| Crystal | Case | Method | Remark | Isotropic ⁷³Ge hyperfine coupling a [MHz] | Axial ⁷³Ge hyperfine coupling b (A∥ = a + 2b) [MHz] |
|---|---|---|---|---|---|
| diamond-cubic germanium | point defect H$_{i}$, at the measured lattice, charge 0, spin 1/2, about D3d symmetry, nucleus: Ge with 4 Ge at 2.45 Å, 9.24 Å from the atom with the most spin, mean of 6 alike | PBEsol on HSE06 geometries | this charge is never the stable one; probably depends on the cell's size; the isotropic part lacks core polarization | -6.76 | -0.02 |
| zinc blende Si$_{0.5}$Ge$_{0.5}$ | point defect Ir$_{Si}$, an ordered alloy, charge 0, spin 1/2, about C3v symmetry, nucleus: Ge with 4 Si at 2.40 Å, 5.99 Å from the atom with the most spin, mean of 3 alike | PBEsol on HSE06 geometries | the isotropic part lacks core polarization | -9.65 | -1.05 |